Task: estimate the HSE06 ΔSCF on r2SCAN+rVV10 geometries result for a surface Zn atom (bonded to 3 O, and to O of the adsorbate; level with the adsorbate-free surface's top heavy atom; Zn-O 1.90 to 1.99 Å, Zn-adsorbate O 1.98 Å) beside reacted HCOOH (split into CHO2 (on Zn) and H (on O)) on pristine (10-10)-oriented slab of wurtzite-phase ZnO (coverage = 0.75/nm2) (remark: its calibration, in a metal, may not carry over; other products may be lower).
Answer: Zn 2p3/2 core-level binding energy (CLBE, from the surface's pre-adsorption vacuum level, aligned to one measured peak) 1026.18 eV